According to PBEsol+DMFT, Mo1 S4 Se2 Sn2 (C2/m) has a maximum long-time d-shell magnetic moment in the paramagnetic phase of 1.370 μB and a max. d-shell μ_inst of 2.165 μB.